PBEsol run on Cd3SbCl3 (#6) finished: polycrystalline shear wave velocity = 1.171 km/s, Debye temperature from elastic constants = 120.8 K
r2SCAN+D3(BJ)+SOC run on Zr3S3Se2Te (#156), -2.4% biaxial strain parallel to (0001), zero out-of-plane strain finished: theoretical VBM–CBM gap = 0.00 eV
PBEsol run on MgCrO4 (magnesium chromate) (#63) finished: G_H = 44.04 GPa, aggregate Young's modulus Y (VRH) = 108.5 GPa, Poisson's ratio (Voigt–Reuss–Hill average) = 0.231, aggregate compressional wave velocity V_P = 6.263 km/s, polycrystalline shear wave velocity = 3.703 km/s
MS0 run on Ta2WC2Si (I4mm) finished: theoretical VBM–CBM gap = 0.00 eV
HSE06 run on HfZr3Ta4N4 (#107) finished: formation energy = -1.22 eV/atom
r²SCAN run on MgHg3Te4 (P-43m) (remark: doubtful: two programs disagree under PBEsol) finished: linear CTE α_avg (300 K) = 6.218 ppm/K
HSE06 run on ZnPbGeO4 (#26) finished: volume per atom = 13.0 Å³ per atom
HSE06 run on chalcopyrite silver indium telluride, under uniaxial strain of +2.25% in the [110] direction finished: lowest Γ-point phonon frequency excluding acoustic modes (imaginary reported as negative) = 31.96 cm^-1